Simulation summary

* Mn<sub>5</sub>Ni<sub>4</sub>F<sub>18</sub> (P321), transition: Curie: r²SCAN+U fit to orders mean-field Curie temperature from energy mapping 116 K, Weiss constant from a fit to ordered spin states -85 K, magnon bandwidth from energy mapping 39 meV, spin-wave stiffness constant from a fit to the energies of magnetic configurations 67 meV Å²
* CdCuCsSe<sub>2</sub> (Cccm): r²SCAN+rVV10 net magnetic moment μ 0.00 μB/atom
* LaSrO<sub>2</sub>F (P3m1): DFT-HSE06 calculated energy gap 5.52 eV
* VCdTlO<sub>4</sub> (Cc): DFT (LDA) mass per unit volume 6.16 g/cc
* Mn<sub>3</sub>Li<sub>4</sub>O<sub>8</sub> (F222): DFT-r2SCAN mass per unit volume 4.16 g/cc, signed distance to the hull of all other phases (positive above) 67 meV atom⁻¹, E<sub>coh</sub> 4.72 eV atom⁻¹
* CoCaH<sub>3</sub> (Pm-3m), transition: Néel: r²SCAN linear response paramagnetic Curie temperature θ<sub>p</sub> from linear-response theory -1058 K, linear-response magnon bandwidth W 239 meV, magnon velocity from linear response 70.2 km s⁻¹
* Ti2Sb (I4/mmm): DFT-PBE shear modulus of elasticity 33 GPa, Young's modulus E 89 GPa
* TlAsTeO<sub>6</sub> (P312): DFT-r2SCAN volume per atom 15.5 Å³/atom
* BeNa<sub>2</sub>GeO<sub>4</sub> (Pc): DFT-r2SCAN volume per atom 11.3 Å³/atom
* K2FeBr4 (P-1): r²SCAN+U+rVV10 net magnetic moment μ 0.00 μB/atom
* Rh<sub>2</sub>CoSe<sub>4</sub> (Fd-3m): r²SCAN+rVV10 net magnetic moment μ 0.00 μB/atom
* ScCs<sub>2</sub>Br<sub>5</sub> (P4/mmm): r²SCAN+rVV10 mass per unit volume 3.79 g/cc, signed distance to the hull of all other phases (positive above) 35 meV atom⁻¹, E<sub>coh</sub> 3.69 eV atom⁻¹
* Pb<sub>2</sub>MgLiCs<sub>5</sub> (I-4m2): DFT-r2SCAN volume per atom 62.2 Å³/atom
* Be<sub>3</sub>MgC<sub>2</sub> (P4/nmm): r²SCAN+rVV10 mass per unit volume 2.66 g/cc, signed distance to the hull of all other phases (positive above) 101 meV atom⁻¹, E<sub>coh</sub> 4.94 eV atom⁻¹
* Mo<sub>2</sub>FeCs<sub>6</sub>O<sub>10</sub> (P-1): r²SCAN+U largest site-resolved magnetic moment 3.11 Bohr magnetons, magnetization 0.00 T, energy of the lowest non-ferromagnetic order relative to the ferromagnetic state -143 meV per magnetic atom
* Ba6Co5NbO17 (P-42m): r²SCAN+U E<sub>form</sub> -2.22 eV atom⁻¹
* PbBa<sub>2</sub>I<sub>6</sub> (P-62m): HSE06+D3 calculated energy gap 3.08 eV
* Li2MgI4 (I-4): r²SCAN+rVV10 mass per unit volume 3.67 g/cc, signed distance to the hull of all other phases (positive above) 33 meV atom⁻¹, E<sub>coh</sub> 2.82 eV atom⁻¹
* Mn<sub>2</sub>O<sub>5</sub>P (C2/c): r²SCAN+U volume per atom 11.4 Å³/atom
* MnCdO<sub>3</sub> (R-3): r²SCAN+U volume per atom 11.3 Å³/atom
* BaNi2(PO4)2 (R-3): r²SCAN+U net magnetic moment μ 0.00 μB/atom
* CsBe2F5 (P321): DFT-PBE E<sub>form</sub> -3.20 eV atom⁻¹
* Ca2AgBi (P21/m): r²SCAN+rVV10 mass per unit volume 5.74 g/cc, signed distance to the hull of all other phases (positive above) 67 meV atom⁻¹, E<sub>coh</sub> 3.24 eV atom⁻¹
* VAuS<sub>2</sub> (P6<sub>3</sub>/mmc): DFT-r2SCAN largest site-resolved magnetic moment 0.79 Bohr magnetons, magnetization 0.00 T, energy of the lowest non-ferromagnetic order relative to the ferromagnetic state -18 meV per magnetic atom